When Ru(cyclo[CCHCHCHCH])Cp adsorbed on Al/Ru-terminated RuAl(110) is calculated with rev-vdW-DF2 (remark: an adsorbate's ring lies on the surface, and has nearly left its metal), the shortest Ru-Ru bond length at the adsorbate/surface interface is 2.53 Å, the shortest Ru–Al bond length between adsorbate and surface is 2.60 Å, the shortest C–Al bond length between adsorbate and surface is 2.13 Å, the shortest C–Ru bond length between adsorbate and surface is 2.22 Å, the longest intra-adsorbate Ru-C bond length is 2.31 Å and the d_max(C-C) within the adsorbate is 1.49 Å.

When Ru(dmbd)(CO)3 adsorbed on Ru(10-15) precovered with 5.9 CO per nm² (1.69 nm² cell, dmbd: 2,3-dimethylbutadiene) is calculated with rev-vdW-DF2, the shortest Ru-Ru bond length at the adsorbate/surface interface is 2.68 Å, the shortest C–Ru bond length between adsorbate and surface is 2.03 Å, the shortest O–Ru bond length between adsorbate and surface is 2.22 Å, the d_max(C-C) within the adsorbate is 1.51 Å, the longest intra-adsorbate Ru-C bond length is 2.23 Å and the longest intra-adsorbate C-O bond length is 1.23 Å.